Calculated properties

| Formula | Symmetry | System | Functional | Remark | Result | expt. |
|---|---|---|---|---|---|---|
| PtPd3Bi8 | R-3 | - | r2SCAN meta-GGA | - | unit cell dimension a 9.550 Å; lattice constant c 11.81 Å | - |
| Ti2W3C2N3 | P3m1 | - | r2SCAN meta-GGA | - | unit cell dimension a 2.901 Å; lattice constant c 14.04 Å | - |
| LiMn3S4F2 | P-3m1 | substitutional germanium on the manganese site (next to 3 F and 3 S), 1 in 9 | r2SCAN+rVV10 | - | unit cell dimension a 3.413 Å; lattice constant c 15.96 Å; mean dopant–neighbour distance over the 6 closest atoms 2.550 Å; relative change in mean atomic volume 1.855 % | - |
| MgCd3Zn2O6 | Cm | substitutional nickel on the zinc site (site 1 of 2), 1 in 4 | r2SCAN meta-GGA | - | unit cell dimension a 18.29 Å; b 3.469 Å; lattice constant c 5.188 Å; mean dopant–neighbour distance over the 4 closest atoms 1.965 Å; relative change in mean atomic volume -0.687 % | - |
| Pb5SnSSe5 | P1 | - | r2SCAN meta-GGA | - | unit cell dimension a 4.329 Å; b 8.704 Å; lattice constant c 9.725 Å | - |
| Hf2ZrSnO8 | P-42m | - | r2SCAN meta-GGA | doubtful: two programs disagree under PBEsol | unit cell dimension a 5.086 Å | - |
| Ca3PBr3 | Pm-3m | Cu substituting for Ca, 4.76% Cu | r2SCAN meta-GGA | - | unit cell dimension a 5.865 Å; relative change in mean atomic volume -0.007 % | - |
| LiHg11Se6Te6 | Cm | close pair | r2SCAN meta-GGA | - | unit cell dimension a 7.764 Å; b 13.44 Å; lattice constant c 29.39 Å; minimum Li–Li separation 4.213 Å | - |
| L12 Ni3Ge | - | substitutional copper on the germanium site, 1 in 8 | r2SCAN meta-GGA | - | unit cell dimension a 3.530 Å; mean dopant–neighbour distance over the 12 closest atoms 2.497 Å; relative change in mean atomic volume -0.246 % | - |
| Cs2La2SSe3 | P3m1 | Bi substituting for Se (site 3 of 3), 1 in 12 | r2SCAN meta-GGA | - | unit cell dimension a 4.452 Å; lattice constant c 16.79 Å; mean dopant–neighbour distance over the 3 closest atoms 3.309 Å; relative change in mean atomic volume 1.623 % | - |
| rock-salt PbS | - | - | r2SCAN+rVV10 | - | unit cell dimension a 5.947 Å | a = 5.936 Å (galena) |
| Sm2CN2O2 | - | (11-20) film, about 10 Å thick | DFT (PBEsol) | - | unit cell dimension a 6.570 Å; b 8.137 Å; average distance from each atom to its closest neighbor 1.794 Å; vertical distance between the top and bottom atoms 7.499 Å | - |
| α-Fe | - | palladium at a substitutional site, 1 in 32 | r2SCAN meta-GGA | - | unit cell dimension a 2.877 Å; mean dopant–neighbour distance over the 8 closest atoms 2.543 Å; relative change in mean atomic volume 1.016 % | - |
| Zr5Al3 | I4/mcm | - | r2SCAN meta-GGA | - | unit cell dimension a 11.07 Å; lattice constant c 5.389 Å; calculated density 5.406 g cm⁻³; average distance from each atom to its closest neighbor 2.846 Å; closest atom–atom distance 2.695 Å | a = 11.049, c = 5.396 Å (W5Si3 type); Zr5Al3 (phase not stated): density 5.392 g/cm³ (X-ray density) |
| ScAgZrS4 | Imma | - | HSE06 hybrid DFT | - | unit cell dimension a 7.584 Å; b 7.611 Å; lattice constant c 10.75 Å; calculated density 3.986 g cm⁻³; average distance from each atom to its closest neighbor 2.531 Å; mean separation ⟨d⟩ between zirconium and its 6 closest neighbors 2.569 Å | - |
| α-As2Te3 | C2/m | substitutional rhodium on the arsenic site (3-fold site), 1 in 12 | rVV10 | - | unit cell dimension a 14.40 Å; b 4.107 Å; lattice constant c 10.25 Å; mean dopant–neighbour distance over the 3 closest atoms 2.672 Å; relative change in mean atomic volume -1.545 % | - |